Task: estimate the rev-vdW-DF2 result for the reaction SiH3Cl* → SiH3* + Cl* on Si-terminated tetragonal WSi2(112) precovered with 14.5 Si per nm² (1.24 nm² cell) (remark: not checked against measurements; the surface itself rearranges; the layer rearranges into a lower form than its reference; an adsorbed state may be short-lived; the search may have missed a lower arrangement of the layer).
Answer: reaction energy at infinite separation of the adsorbed species -1.30 eV

Task: estimate the ωB97M-V//ωB97X-D3(BJ) result for the metathesis reaction ReF6 + Al(C2H5)3 → Re(C2H5)F5 + Al(C2H5)2F in the gas phase (remark: not checked against measurements; strong spin-orbit coupling is left out).
Answer: enthalpy of reaction at 298 K -132.2 kJ/mol, reaction free energy ΔG at 100 °C and 1 bar -138.7 kJ/mol, reaction free energy ΔG at 200 °C and 1 bar -140.5 kJ/mol, reaction free energy ΔG at 300 °C and 1 bar -142.3 kJ/mol and reaction free energy ΔG at 400 °C and 1 bar -144.1 kJ/mol

Task: estimate the r²SCAN+rVV10 result for the ZrN(100)-supported Mn_4 cluster (bare support) (lowest-energy flat-lying configuration).
Answer: shortest Mn-Mn distance in the cluster 2.82 Å, shortest bond length to surface N 2.10 Å, total Bader charge of the cluster -0.03 e, sum of the Hirshfeld spin moments of the cluster atoms 0.0 Bohr magnetons and metal–support adhesion energy of the whole cluster, with the free cluster held in its adsorbed shape (positive if bound) 8.04 eV

Task: estimate the harmonic transition-state theory on RPBE//rev-vdW-DF2 result for the decomposition of SiF4* to SiF3* + F* over silicon-terminated NbSi2(10-12) with preadsorbed chlorine (5.2 atoms/nm²) (in-plane cell area 1.53 nm²) (remark: the reactant is unbound in this method, so this means little).
Answer: log10(k_f/s⁻¹) at 200 °C -3.5, log10(k_f/s⁻¹) at 300 °C -0.8 and log10(k_f/s⁻¹) at 400 °C 1.1

Task: estimate the PBEsol at r²SCAN's lattice result for an Al–N defect pair (AlY–NO) in cubic yttrium oxide [Ia-3, No. 206] (charge +4, C1 symmetry, local vibrational mode: the 3rd highest of 6) (remark: its lab check passed, but had no case like this).
Answer: harm. freq. 800 cm^-1

Q: What does LAK on r²SCAN geometries give for an O atom (bonded to 4 In; 3.77 Å from the defect) at an O vacancy with one H 2.5 Å away (charge -1; as H on metal; the missing O was bonded to 2 In and 1 Ga; the metals nearest to the vacant site are In at 1.4 Å, Ga at 1.6 Å, In at 2.2 Å, In at 3.2 Å and In at 3.5 Å) in non-crystalline In–Ga–Zn oxide with [In]:[Ga]:[Zn] = 10:1:1 (remark: such values missed their lab check; a learned potential made the glass; metals trap two of the electrons, and in HSE06 such forms are almost never as stable as charge +1)?
A: The oxygen-17 quadrupolar coupling C_Q is 0.98 MHz.

Q: What does HSE give for As in an interstitial position (As_i) in cubic gallium phosphide (in the q = -1 charge state) (remark: from a small supercell, whose images affect the defect strongly)?
A: The minimum arsenic–phosphorus separation r_min is 2.26 Å, the radial force constant of the shortest As–P pair is 11.0 eV/Å², the minimum arsenic–gallium separation r_min is 2.32 Å, the radial force constant of the shortest As–Ga pair is 10.2 eV/Å², the 2nd shortest As-Ga interatomic distance around As is 2.38 Å and the radial As–Ga force constant k_r (2nd closest neighbouring Ga atom) is 8.2 eV/Å².

Q: What does HSE06 on r²SCAN geometries give for a Ga atom (bonded to 4 O; 3.16 Å from the defect) at interstitial H (charge +1; as a hydroxyl; nearest metals Zn at 2.4 Å, Ga at 2.7 Å, Zn at 2.8 Å, Ga at 2.8 Å and Zn at 2.9 Å) in reduced-density amorphous InGaZnO4 (ρ = 5.53 g cm⁻³) (remark: such values missed their lab check; a learned potential made the glass)?
A: The ⁷¹Ga quadrupolar coupling constant C_Q is 15.4 MHz.

Q: What does HSE06 ΔSCF on r²SCAN+rVV10 geometries give for a surface Zn atom (bonded to 2 F and O, and to Cl of the adsorbate; 1.3 Å below the adsorbate-free surface's top heavy atom) beside reacted BCl3 (split into BCl2 (on O) and Cl (on Zn)) on wurtzite ZnO(10-10) face after fluorination to 11.9 F atoms per nm² (surface concentration Γ = 0.75 nm⁻²) (remark: its lab check passed, but had no case like this; the surface is metastable, as it has a lower form; other products may be lower)?
A: The ΔBE(Zn 2p3/2) vs. the substrate peak is 0.70 eV.

Task: estimate the ωB97X-D3(BJ) result for the transition state of the gas-phase ligand exchange Mo((CH3)3CN)2(N(CH3)2)2 + BH3 → MoH((CH3)3CN)2(N(CH3)2) + BH2N(CH3)2 (singlet path, step 2 of 2).
Answer: absolute value of the imaginary frequency 117 cm^-1, length of the additional Mo-B bond between the two reactants 3.02 Å, MBO of the extra Mo–B bond between the two reactants 0.13 and sum of Hirshfeld charges on the atoms of the first reactant 0.18 e

Q: What does r²SCAN+rVV10 give for the band of the Si-Cl stretch of Cl bonded to Si (one mode per cell) at the reacting site before the step Cl* + H* → HCl(g) (at neighbouring atoms of two dimers in one row (Si-Cl and Ge-H)) on otherwise bare Si(001)-2×1 (in-plane cell area of 2.4 nm²)?
A: The ⟨d⟩ of the stretching bonds is 2.076 Å and the interatomic force constant along the bond axis, from the Cartesian Hessian is 13.5 eV/Å².

Task: estimate the r²SCAN-D4//ωB97X-D3(BJ) result for the gas-phase ion-pair formation e⁻ + SbH(NEtMe)2 → SbH(NEtMe)⁻ + NEtMe⁺ (rearranged) + e⁻ (remark: not checked against measurements).
Answer: thermochemical threshold at 0 K 6.16 eV

Q: What does harmonic transition-state theory on RPBE//rev-vdW-DF2 give for Si2H6* dissociation to 2 SiH3* on Mo3Si(110) (Si-terminated) with a preadsorbed CO coverage of 3.0 nm⁻² (in-plane cell area 1.35 nm²) (remark: an adsorbate has partly split)?
A: The log10(k_f/s⁻¹) at 200 °C is 11.4, the log10(k_f/s⁻¹) at 300 °C is 11.6 and the log10(k_f/s⁻¹) at 400 °C is 11.8.

Task: estimate the PBEsol at r²SCAN's lattice result for a Ti–O defect pair (Ti_Hf–O_i) in o-hafnium oxide [Pca2_1, No. 29] (q = +2, 3-coordinate O site, point group C1).
Answer: smallest bond length r(O–O) in the defect center 1.445 Å and d(O–O), 2nd shortest at the defect 1.471 Å

Task: estimate the RPBE//rev-vdW-DF2 result for the reaction Ti(N(CH3)2)2Cl2* + SiI3* → Ti(N(CH3)2)2Cl* + SiClI3* on Si-terminated C49-TiSi2(021) (axes a < c < b) (remark: this method puts whole depositions too far uphill; the surface itself rearranges; an adsorbate has partly split).
Answer: reaction energy at infinite separation of the adsorbed species 0.36 eV

Q: What does GGA-PBEsol give for Mg/Mo co-substituted ZrO2 (monoclinic, P21/c) with cation fractions of 3.12% and 3.12%, respectively (fully relaxed Zr30MgMoO64 supercell, one special quasi-random structure) (remark: not checked against measurements)?
A: The calculated energy gap (counting any defect levels) is 1.76 eV.

Q: What does r²SCAN+rVV10//rev-vdW-DF2 give for the reaction NiCp(NO)(g) + 3/2 chd(g) → Ni(s) + 3/2 C6H6(g) + CpH(g) + 1/2 N2(g) + H2O(g) (chd: 1,3-cyclohexadiene) (remark: this method missed its lab check, putting depositions too far uphill)?
A: The E_elec(products) − E_elec(reactants) is -2.83 eV, the Gibbs reaction energy at 200 °C, all gases at 1 bar each is -3.90 eV, the Gibbs reaction energy at 300 °C, all gases at 1 bar each is -4.10 eV and the Gibbs reaction energy at 400 °C, all gases at 1 bar each is -4.31 eV.

Q: What does HSE06-D3(BJ)//r²SCAN+rVV10 with a ωB97M-V cluster correction give for the etch step (*N)3Si(NH2) + HCl(g) → (*N)3SiCl + NH3(g) (HCl replacing NH2) on β-Si3N4(10-10) (NH2: 4.5 nm⁻², NH: 4.5 nm⁻²) (simulation cell of 1.32 nm²) (remark: r2SCAN+rVV10 missed its lab check on barriers; a higher saddle may lie on the way; a lower path may exist; a proton is already shared or passed in the adsorbed state; the saddle covers only a later part of the step)?
A: The reaction barrier measured from the adsorbed initial state is 1.38 eV.

Q: What does G0W0@ωB97X-D3(BJ)//ωB97X-D3(BJ) give for gaseous Si2H6 (name: disilane)?
A: The IE of occupied level 1, numbered from the top with degenerate levels merged is 10.8 eV, the IE of occupied level 2, numbered from the top with degenerate levels merged is 12.4 eV, the IE of occupied level 3, numbered from the top with degenerate levels merged is 13.1 eV, the IE of occupied level 4, numbered from the top with degenerate levels merged is 17.2 eV and the IE of occupied level 5, numbered from the top with degenerate levels merged is 18.9 eV.

Q: What does transition-state theory on PBEsol with r²SCAN+rVV10's prefactor give for an isolated Ag adatom on Mo(110) under 1.5% biaxial tensile strain (remark: not checked against measurements)?
A: The per-path rate constant for hopping in the lowest-barrier direction at 25 °C is 3.1e+08 s⁻¹, the per-path rate constant for hopping in the lowest-barrier direction at 100 °C is 1.4e+09 s⁻¹, the per-path rate constant for hopping in the lowest-barrier direction at 250 °C is 8.2e+09 s⁻¹ and the per-path rate constant for hopping in the lowest-barrier direction at 400 °C is 2.1e+10 s⁻¹.

Task: estimate the r²SCAN result for an O atom (bonded to 4 In; 2.97 Å from the defect) at an O vacancy holding one H (charge -1; as H on metal; the missing O was bonded to 3 In and 1 Zn; nearest metals In at 1.6 Å, In at 2.0 Å, Zn at 2.1 Å, In at 2.7 Å and In at 3.4 Å) in amorphous In-Ga-Zn oxide (In:Ga:Zn = 5:1:3) (remark: not checked against measurements; a learned potential made the glass; it may ionize in a larger cell; metals trap two of the electrons, and in HSE06 such forms are almost never as stable as charge +1; without the cell's charged background, about 0.2 eV higher per unit of positive charge; with the core hole its sign may differ).
Answer: initial-state O 1s core-level binding energy shift relative to the O average in the defect-free film 0.21 eV and defect-induced initial-state shift in the O 1s binding energy of the same atom 0.08 eV

Q: What does PBEsol on HSE06 geometries give for Au on the Si site (AuSi) in zincblende Si0.5Ge0.5 [F-43m, No. 216] (ordered alloy phase, net charge 0, electron spin 1/2, defect symmetry ≈ Cs) (remark: not the lowest state that a search found; the ground state is unsure; sensitive to the k-mesh)?
A: The combined contribution of all gold atoms to the net spin magnetisation is 0.13 electrons, the combined contribution of all germanium atoms to the net spin magnetisation is 0.53 electrons and the combined contribution of all silicon atoms to the net spin magnetisation is 0.33 electrons.

Task: estimate the r²SCAN+rVV10 result for the band of the symmetric Mo-C stretch of C bonded to Mo and O (one mode per cell) at the reacting site after the step Mo(CO)6 → Mo(CO)5* + CO* on clean W(110) surface (in-plane cell area of 1.1 nm²) (remark: not checked against measurements; the product may have lower forms).
Answer: integrated IR absorption intensity per cell, polarised along the surface normal 4.6 km/mol

Q: What does r²SCAN give for Si on Al's site in AuAl2 [Fm-3m] (remark: not checked against measurements)?
A: The Si impurity formation energy, referenced to bulk Si and bulk Al is 0.93 eV.